DFT results

Crystal	Space group	Case	Theory	Remark	Result	experimental value
Mg4PdBi	C2/c	(001) surface, 7.9 Å film	TM	-	work function Φ 3.85 eV	-
monoclinic KCl2(010) slab	C2/m	10.8 Å film	DFT-PBEsol	-	EA 3.86 eV	-
tetragonal YbNi4P2(001) slab	P4_2/mnm	8.8 Å film	r²SCAN+rVV10	doubtful: it includes the strain energy of another functional's geometry	E_surf 2.20 J/m2	-
rhombohedral Ti4TaV3C4	R3m	Mg_Ti (site 2 of 2), 1 in 8	vdW-DF-C09	doubtful: it includes the strain energy of another functional's geometry	substitution energy E_sub 2.00 eV	-
La2PdCu3Al4	P-4m2	neutral La-on-Pd antisite, 40-atom cell, from the pure elements	PET-OMat-S (machine-learned potential)	-	E_f 2.51 eV	-
orthorhombic SrScAgSeTe2	Cmcm	neutral O_i, 36-atom cell, from the pure elements	DFT-r2SCAN	-	E_f -1.80 eV	-
α-cristobalite silicon dioxide(001) slab	P4_12_12	8.8 Å film	DFT (LDA)	-	ionization potential (IP) 8.31 eV	SiO2 (amorphous): ionisation energy = 9.4 eV
tetragonal SrZrPt2(110) slab	P4/mmm	12.0 Å film	PET-MAD-S 1.6 (machine-learned potential)	-	E_surf 0.98 J/m2	-
trigonal Co2Ag(10-10) slab	P-3m1	4.5 Å film	PBEsol+DMFT	-	maximum PM-phase persistent d-shell moment 1.460 μ_B; highest instantaneous on-site magnetic moment of the d electrons 1.812 μ_B; quasiparticle mass enhancement 1/Z 3.483	-
trigonal Cs2Sb2Al2O7(10-10) slab	P-3m1	9.9 Å film	TASK	-	theoretical Eg (direct) 1.402 eV	-
tetragonal PdCu8(100) slab	I4/mmm	3.8 Å film	DFT-HSE06	-	average DOS within approximately ±0.2 eV of the Fermi level 0.260 states/eV per atom	-
Ba4SbBiO	I4mm	Te substituting for Sb, 1 in 5	B1WC	-	maximum local spin moment 0.012 μ_B	-
rhombohedral Mg4AuZn3	R-3m	Pt_Au, 1 in 4	vdW-DF2	-	average DOS within approximately ±0.4 eV of the Fermi level 0.334 states/eV per atom	-
monoclinic Hf5TaC6(010) slab	C2/m	4.9 Å film	DFT-HSE06	-	work function Φ 3.48 eV	-
scheelite-type barium molybdate(VI)	-	Rh_Mo, 1 in 4	DFT-r2SCAN	-	substitution energy E_sub 8.51 eV	-
hexagonal SrCuGe	P-6m2	-	DFT-r2SCAN	-	a 4.167 angstrom; cell length c 4.661 angstrom	-